| Crystal | Symmetry | System | Method | Remark | Result |
|---|---|---|---|---|---|
| tetragonal Ti<sub>6</sub>IrCo | I4/mmm, No. 139 | (100) surface plane, film thickness 4.3 Å | DFT (r2SCAN) | - | density of states within about 0.2 eV of the Fermi level 1.011 states/eV per atom; spin polarisation near the Fermi level 0.47 %; largest spin moment on one atom 1.308 μB |
| orthorhombic MgAl<sub>2</sub>O<sub>4</sub> | Cmcm, No. 63 | substitutional B on the Al site (BAl), 1-in-12 replacement | DD-r2SCANH | - | calculated widest gap near the Fermi level 8.690 eV; calculated gap between filled and empty levels 8.690 eV |
| hexagonal Zr<sub>3</sub>Ti<sub>3</sub>GaSb<sub>2</sub> | P-62m, No. 189 | neutral Sb self-interstitial (Sb<sub>i</sub>), 27-atom host supercell, chemical potentials taken from the elemental phases | PET-OMat-S (machine-learned potential) | - | defect formation energy 2.8 eV |
| monoclinic BiAs<sub>3</sub>Se<sub>6</sub> | P2<sub>1</sub>/m, No. 11 | (010) surface plane, film thickness 5.7 Å | WC | - | ionization energy 5.0 eV |
| monoclinic Cd<sub>2</sub>ZnWO<sub>6</sub> | P2<sub>1</sub>/c, No. 14 | - | PET-MAD-S 1.6+D3(BJ) (machine-learned potential) | without LO-TO splitting | top optical phonon 819 cm-1 |
| AgNiO2 | C2/m | (100) surface, 5.2 Å film | r2SCAN+rVV10 | - | ionization energy 5.4 eV |
| orthorhombic MgSO<sub>4</sub> | Pmn2<sub>1</sub>, No. 31 | substitutional Li on the Mg site (LiMg), 1-in-4 replacement | DFT (PBEsol) | - | calculated widest gap near the Fermi level 5.724 eV; calculated gap between filled and empty levels 0.000 eV |
| HfTi2C2N | I4mm | (110) surface, 8.8 Å film | hybrid DFT (HSE06) | doubtful: it includes the strain energy of another functional's geometry | surface energy 1.4 J/m2 |
| orthorhombic NbVW | Imma, No. 74 | neutral W vacancy (Vac<sub>W</sub>), 36-atom simulation cell | optB88-vdW | - | density of states within about 0.4 eV of the Fermi level 0.817 states/eV per atom |
| cubic LaFeF<sub>6</sub> | Fm-3m, No. 225 | - | GW (G0W0@r2SCAN) | - | calculated band gap 7.2 eV |
| cubic TiAuZn<sub>2</sub> | Fm-3m, No. 225 | (110) surface plane, film thickness 4.4 Å | DFT (r2SCAN) | - | work function 4.2 eV |
| cubic Ta<sub>6</sub>AlGe | Pm-3, No. 200 | substitutional As on the Ge site (AsGe), 1-in-4 replacement | DFT (r2SCAN) | - | substitution energy -0.2 eV |
| Bi2Sb4S2Te7 | P3m1 | - | r2SCAN+D3(BJ) | - | lattice constant a 4.232 Å; lattice constant c 30.38 Å |
| tetragonal BaNi<sub>2</sub>P<sub>4</sub> | - | - | DFT (r2SCAN) | - | lattice constant a 6.526 Å; lattice constant c 5.750 Å; density 5.135 g/cm³; mean distance to the nearest neighbour 2.363 Å; mean distance from Ni to its 4 nearest neighbours 2.210 Å |
| orthorhombic PtNi<sub>5</sub>Al<sub>6</sub> | Cmmm, No. 65 | - | DFT (r2SCAN) | - | calculated band gap 0.0 eV |
| tetragonal ScZrZn<sub>2</sub> | P4/mmm, No. 123 | (110) surface plane, film thickness 9.2 Å | hybrid DFT (HSE06) | - | calculated band gap 0.0 eV |